{"formula": "ScBr2I", "sg": "C2/m", "case": "+2.4% biaxial (001) strain at constant perpendicular cell length", "xc": "r²SCAN", "remark": "doubtful", "m_e* [m_0]": 1.96}
{"formula": "scandium gallium aluminum phosphide (Sc3GaAl3P7)", "sg": "R3m", "xc": "r²SCAN", "V/N [A^3/atom]": 23}
{"formula": "Ti2TaSn intermetallic", "sg": "P42/mmc", "xc": "HSE", "electronic density of states near the Fermi level (within about 0.2 eV) [states/eV per atom]": 1.334}
{"formula": "Na5H4F", "sg": "R-3m", "case": "-1% biaxial strain parallel to (0001)", "xc": "vdW-DF", "hole eff. mass (directional harmonic avg.) [m_0]": 2.453, "E_strain [meV per atom]": 0.581, "mean in-plane stress σ_∥ (positive = tensile) [GPa]": -0.669}
{"formula": "hafnium aluminum nitride (Hf2AlN)", "sg": "R3m", "case": "at the lattice parameters of Hf2InN", "xc": "AM05", "electronic density of states near the Fermi level (within about 0.2 eV) [states/eV per atom]": 0.377, "average electron speed at the Fermi level [10⁵ m/s]": 4.785}
{"formula": "LaFCl2", "sg": "R3m", "case": "uniaxial strain ε = +1% along [1-100]", "xc": "rSCAN", "hole eff. mass (directional harmonic avg.) [m_0]": 1.316}
{"formula": "B2PAs", "sg": "R3m", "case": "-1.2% biaxial strain in the (10-10) plane", "xc": "MACE-MPA-0 (machine-learned potential)", "E_strain [meV per atom]": 4.046, "mean in-plane stress σ_∥ (positive = tensile) [GPa]": -4.296}
{"formula": "Zr4Ta2SiC4", "sg": "C2/m", "case": "at 8 GPa", "xc": "r²SCAN", "cell length a [angstrom]": 5.774, "b lattice parameter [angstrom]": 9.963, "cell length c [angstrom]": 5.770, "volumetric mass density [g/cm^3]": 8.629, "avg. NN distance r_NN [angstrom]": 2.259, "smallest first-neighbour distance of silicon [angstrom]": 2.378}